{"compound": "PtAl", "space_group": "P2₁3", "system": "free-standing (100) nanofilm (thickness 0.73 nm), 6 atomic layers, both faces Al/Pt-terminated and cut 0.92 Å above the next Al/Pt layer, with 4.2 Cl atoms/nm² adsorbed in an ordered layer on the top face, 300 K, current along the less conductive in-plane <100> axis", "method": "r²SCAN", "remark": "not checked against measurements", "ballistic conductance per width G/W at -0.2 eV relative to the Fermi level [G₀/nm]": 3.55, "ballistic conductance per width G/W at -0.1 eV relative to the Fermi level [G₀/nm]": 3.52, "ballistic conductance per width G/W at +0.1 eV relative to the Fermi level [G₀/nm]": 3.72, "ballistic conductance per width G/W at +0.2 eV relative to the Fermi level [G₀/nm]": 3.79}
{"compound": "CoSi", "space_group": "P213", "system": "free-standing 1.86 nm thick (110) film, 36 atomic layers, both faces Si-terminated and cut 0.58 Å above the next Co/Si layer, 300 K, current along [1-10]", "method": "PBEsol on rescaled r2SCAN geometries", "remark": "not checked against measurements; functionals differ widely on its moments", "Sharvin conductance per unit width [G₀/nm]": 5.41, "ballistic conductance per unit cross-sectional area [×10¹⁵ S/m²]": 0.225, "(G_bal/A)/(G_bal/A)_bulk": 2.96, "ratio of electrical conductivity to that of the bulk for a common constant relaxation time": 2.38, "G↑/(G↑ + G↓) in the ballistic limit (↑ = majority spin) [%]": 60}
{"compound": "titanium monoaluminide (TiAl)", "space_group": "P4/mmm", "system": "free-standing (110) nanofilm (thickness 1.27 nm), indices of the four-atom cell, 9 atomic layers, both faces Al-terminated, 300 K, current along [001]", "method": "r²SCAN", "remark": "not checked against measurements; a lower magnetic state may have been missed", "Sharvin conductance per unit width [G₀/nm]": 8.54, "ballistic conductance per unit cross-sectional area [×10¹⁵ S/m²]": 0.523, "(G_bal/A)/(G_bal/A)_bulk": 0.735, "ratio of electrical conductivity to that of the bulk for a common constant relaxation time": 0.607}
{"compound": "dimolybdenum nitride (Mo₂N)", "space_group": "I4₁/amd", "system": "free-standing (001) nanofilm (thickness 1.19 nm), 18 atomic layers, 300 K, current along the less conductive in-plane <100> axis", "method": "r²SCAN", "remark": "not checked against measurements", "Sharvin conductance per unit width [G₀/nm]": 6.25, "ballistic conductance per unit cross-sectional area [×10¹⁵ S/m²]": 0.408, "(G_bal/A)/(G_bal/A)_bulk": 0.442, "ratio of electrical conductivity to that of the bulk for a common constant relaxation time": 0.297}
{"compound": "palladium monosilicide (PdSi)", "space_group": "Pnma", "system": "free-standing (100) nanofilm (thickness 0.56 nm), 8 atomic layers, both faces Si-terminated and cut 0.97 Å above the next Pd layer, 300 K, current along [001]", "method": "RPBE on rescaled r2SCAN geometries", "remark": "not checked against measurements", "ballistic conductance per width G/W at -0.2 eV relative to the Fermi level [G₀/nm]": 3.69, "ballistic conductance per width G/W at -0.1 eV relative to the Fermi level [G₀/nm]": 3.32, "ballistic conductance per width G/W at +0.1 eV relative to the Fermi level [G₀/nm]": 2.78, "ballistic conductance per width G/W at +0.2 eV relative to the Fermi level [G₀/nm]": 3.01}
{"compound": "OsSi", "space_group": "Pm-3m", "system": "free-standing 1.91 nm thick (100) film, 13 atomic layers, both faces Si-terminated, 300 K, current along [011]", "method": "PBEsol + non-self-consistent spin-orbit coupling on rescaled r2SCAN geometries", "remark": "not checked against measurements; functionals differ widely on its moments; run without spin, though it may be magnetic", "ballistic conductance per width G/W at -0.2 eV relative to the Fermi level [G₀/nm]": 14.3, "ballistic conductance per width G/W at -0.1 eV relative to the Fermi level [G₀/nm]": 14.3, "ballistic conductance per width G/W at +0.1 eV relative to the Fermi level [G₀/nm]": 12.5, "ballistic conductance per width G/W at +0.2 eV relative to the Fermi level [G₀/nm]": 10.3}
{"compound": "Os₂Al₃", "space_group": "I4/mmm", "system": "free-standing (101) nanofilm (thickness 3.09 nm), 51 atomic layers, both faces Al-terminated and cut 0.59 Å above the next Al layer, 300 K, current along [010]", "method": "PBEsol on rescaled r2SCAN geometries", "remark": "not checked against measurements; functionals differ widely on its moments", "ballistic conductance per width G/W at -0.2 eV relative to the Fermi level [G₀/nm]": 26.9, "ballistic conductance per width G/W at -0.1 eV relative to the Fermi level [G₀/nm]": 22.9, "ballistic conductance per width G/W at +0.1 eV relative to the Fermi level [G₀/nm]": 20.3, "ballistic conductance per width G/W at +0.2 eV relative to the Fermi level [G₀/nm]": 16.9}
{"compound": "Al₃Ir", "space_group": "P6₃/mmc", "system": "free-standing (112̄0) nanofilm (thickness 1.49 nm), 7 atomic layers, 300 K, current along [1-100]", "method": "RPBE on rescaled r2SCAN geometries", "remark": "not checked against measurements", "Sharvin conductance per unit width [G₀/nm]": 6.89, "ballistic conductance per unit cross-sectional area [×10¹⁵ S/m²]": 0.353, "(G_bal/A)/(G_bal/A)_bulk": 1.39, "ratio of electrical conductivity to that of the bulk for a common constant relaxation time": 1.37}
{"compound": "moly disilicide (MoSi₂)", "space_group": "I4/mmm", "system": "free-standing (101) nanofilm (thickness 1.19 nm), 12 atomic layers, both faces Si-terminated and cut 0.99 Å above the next Mo layer, with 7.4 O atoms/nm² adsorbed in an ordered layer on the top face, 300 K, current along [1-1-1]", "method": "PBEsol on rescaled r2SCAN geometries", "remark": "not checked against measurements", "Sharvin conductance per unit width [G₀/nm]": 5.59, "ballistic conductance per unit cross-sectional area [×10¹⁵ S/m²]": 0.366, "(G_bal/A)/(G_bal/A)_bulk": 2.35, "ratio of electrical conductivity to that of the bulk for a common constant relaxation time": 0.905, "fraction of the adsorbate-free film's ballistic conductance along the same lattice direction": 0.883}
{"compound": "Ta2N", "space_group": "P-3m1", "system": "free-standing 0.49 nm thick (0001) film, 3 atomic layers, both faces Ta-terminated and cut 1.26 Å above the next N layer, 300 K, current along [1-100]", "method": "RPBE on rescaled r2SCAN geometries", "remark": "not checked against measurements", "ballistic conductance per width G/W at -0.2 eV relative to the Fermi level [G₀/nm]": 5.16, "ballistic conductance per width G/W at -0.1 eV relative to the Fermi level [G₀/nm]": 5.39, "ballistic conductance per width G/W at +0.1 eV relative to the Fermi level [G₀/nm]": 6.11, "ballistic conductance per width G/W at +0.2 eV relative to the Fermi level [G₀/nm]": 6.43}
{"compound": "tantalum(III) nitride (TaN)", "space_group": "Fm3̄m", "system": "free-standing (111) nanofilm (thickness 0.64 nm), 5 atomic layers, both faces Ta-terminated, 300 K, current along [1-21]", "method": "PBEsol + non-self-consistent spin-orbit coupling on rescaled r2SCAN geometries", "remark": "not checked against measurements", "Sharvin conductance per unit width [G₀/nm]": 5.49, "ballistic conductance per unit cross-sectional area [×10¹⁵ S/m²]": 0.674, "(G_bal/A)/(G_bal/A)_bulk": 0.425, "ratio of electrical conductivity to that of the bulk for a common constant relaxation time": 0.188}
{"compound": "Ru2Si", "space_group": "Pnma", "system": "free-standing 0.8 nm thick (010) film, 4 atomic layers, 300 K, current along [100]", "method": "RPBE on rescaled r2SCAN geometries", "remark": "not checked against measurements", "Sharvin conductance per unit width [G₀/nm]": 3.33, "ballistic conductance per unit cross-sectional area [×10¹⁵ S/m²]": 0.318, "(G_bal/A)/(G_bal/A)_bulk": 0.637, "ratio of electrical conductivity to that of the bulk for a common constant relaxation time": 0.455}
{"compound": "zirconium disilicide (ZrSi₂)", "space_group": "Cmcm", "system": "free-standing (010) nanofilm (thickness 1.73 nm), 11 atomic layers, both faces Si-terminated and cut 2.14 Å above the next Zr layer, 300 K, current along [001]", "method": "PBEsol + non-self-consistent spin-orbit coupling on rescaled r2SCAN geometries", "remark": "not checked against measurements", "Sharvin conductance per unit width [G₀/nm]": 11.7, "ballistic conductance per unit cross-sectional area [×10¹⁵ S/m²]": 0.529, "(G_bal/A)/(G_bal/A)_bulk": 1.40, "ratio of electrical conductivity to that of the bulk for a common constant relaxation time": 1.13}
{"compound": "Al3Sc", "space_group": "Pm-3m", "system": "free-standing 1.3 nm thick (110) film, 9 atomic layers, both faces Al-terminated, with 4.2 O atoms/nm² adsorbed in an ordered layer on the top face, 300 K, current along [001]", "method": "PBEsol on rescaled r2SCAN geometries", "remark": "not checked against measurements", "Sharvin conductance per unit width [G₀/nm]": 7.82, "ballistic conductance per unit cross-sectional area [×10¹⁵ S/m²]": 0.467, "(G_bal/A)/(G_bal/A)_bulk": 0.800, "ratio of electrical conductivity to that of the bulk for a common constant relaxation time": 0.445, "fraction of the adsorbate-free film's ballistic conductance along the same lattice direction": 0.747}
{"compound": "rhenium (Re)", "space_group": "P6₃/mmc", "system": "free-standing (101̄0) nanofilm (thickness 0.48 nm), 4 atomic layers, both faces Re-terminated and cut 0.80 Å above the next layer, 300 K, current along [0001]", "method": "r²SCAN", "remark": "not checked against measurements", "Sharvin conductance per unit width [G₀/nm]": 6.97, "ballistic conductance per unit cross-sectional area [×10¹⁵ S/m²]": 1.13, "(G_bal/A)/(G_bal/A)_bulk": 0.748, "ratio of electrical conductivity to that of the bulk for a common constant relaxation time": 0.649}